Calculated properties

compound; space group; case; functional; remark; result
Σ43 (335)[1-10] symmetric tilt grain boundary in CsCl-type RhAl; -; -; GGA-PBEsol; not checked against measurements; work of separation into two free surfaces 3.48 J/m^2
the aqueous cleavage of the Sn-O bond of Sn(OH)3-OZn(OH)(H2O)2 (a cluster model of an oxide of In, Ga, Zn or Sn, such as IGZO or ITO) by HF2⁻; -; 3 further explicit waters, etchant at 1 mol/L, a path on which the metal first binds the new group; ωB97M-V/C-PCM//B3LYP-D4; "this method missed its lab check; the metal has fewer neighbors than in many solids, so may react far more easily than its film; the metal may hold too few waters; ωB97M-V's barriers on metals are below measured ones; forms with a further bridge, which can be much lower, were left out"; "Gibbs free energy of activation ΔG‡ at 25 °C for the greatest climb from the reactants or any previously reached minimum (whether or not on the path) 84.0 kJ mol⁻¹; log10 of the Eyring rate constant per bond (s⁻¹) at 25 °C and 1 M etchant -1.9"
LiF (100); -; reaction LiH* → Li vacancy + LiH(g) at a top Li atom (originally bonded to 5 F), in-plane supercell area: 1.18 nm2; RPBE//r²SCAN+rVV10; not checked against measurements; desorption energy of the etching product 2.95 eV
α-cristobalite SiO2(101) with 4.9 single silanols per nm²; -; band of the antisymmetric C-H stretch of CH3 bonded to C (12 modes per cell) at the reacting site after the step O-H* + Mo(NtBu)2(NMe2)2 → O-Mo(NtBu)2(NMe2)* + HNMe2, 1.6 nm² cell; rev-vdW-DF2; "such values missed their lab check in r2SCAN+rVV10; the product may have lower forms"; harmonic freq. (intensity-weighted avg.) 3016 cm-1
gas-phase DEA channel HNiPr2 + e⁻ → CH3CHNHCH(CH3)2⁻ + CH3; -; parent molecule: diisopropylamine; r²SCAN-D4//ωB97X-D3(BJ); not checked against measurements; thermodynamic energy threshold E_thr at 0 K 3.52 eV
amorphous indium gallium zinc oxide with an atomic ratio of In:Ga:Zn = 1:4:1; -; O atom (bonded to 3 Ga at 1.82 to 1.99 Å), quenched structure 1, no defects; r²SCAN with semicore states; "such values missed their lab check; a learned potential made the glass"; C_Q(¹⁷O) 4.17 MHz
As_2O≡Ga• centre near the interface of Al2O3 on cation-terminated In0.5Ga0.5As(001); -; 0.3 Å into the In0.5Ga0.5As from interface 2, the lower cation-terminated (001) face of In0.5Ga0.5As against Al2O3, Fermi level at the VBM of In0.5Ga0.5As, against H2 molecules; r2SCAN meta-GGA; "one site in one model; its depth differs with its charge; not checked against measurements"; defect formation energy from the H-passivated site, charge state -1 1.37 eV
adsorbed O2 on a fluorinated monoclinic ZrO2 (-111) surface carrying 18.0 F atoms per nm²; -; molecular adsorbate, areal density 0.75 nm⁻²; r²SCAN+rVV10; "not checked against measurements; the surface is metastable, as it has a lower form"; electronic adsorption energy ΔE_ads, exothermic negative -0.19 eV
gaseous CoMe2; -; name: dimethylcobalt; B2GP-PLYP-D3(BJ)//ωB97X-D3(BJ); "not checked against measurements; spin-contaminated"; "adiabatic ionization energy (AIE) 7.80 eV; adiabatic electron affinity 0.98 eV; VDE (anion) 0.83 eV"
C/Al3Ti(110) adlayer system with atomic C on the Al termination; -; periodic surface cell of 1.4 square nanometres; r²SCAN+rVV10//rev-vdW-DF2; not checked against measurements; average formation energy per adsorbate at a coverage of 0.7 nm⁻², relative to gas-phase CH4 and H2 2.34 eV
Y2Ir3Si5; Ibam; geometry optimized at the r²SCAN level, axis convention c < a < b; r²SCAN + spin-orbit coupling + Boltzmann transport with a constant mean free path; not checked against measurements; "three-axis average of the transverse orbital MR at a field-mean free path product of 100 T nm 3.5 %; three-axis average of the transverse orbital MR at a field-mean free path product of 1000 T nm 90 %; longitudinal orbital magnetoresistance Δρ/ρ at Bℓ = 100 T nm, averaged over three axes 1.5 %; longitudinal orbital magnetoresistance Δρ/ρ at Bℓ = 1000 T nm, averaged over three axes 25 %"
amorphous InGaZnO4; -; "O atom (bonded to 2 Ga and 2 Zn; 2.69 Å from the defect) at interstitial H (charge -1; as H on metal; nearest metals Ga at 1.6 Å, In at 2.5 Å, In at 2.8 Å, In at 3.1 Å and Ga at 3.2 Å)"; LAK on r²SCAN geometries; "such values missed their lab check; a learned potential made the glass; usually not the lowest form at this charge"; C_Q(¹⁷O) 3.65 MHz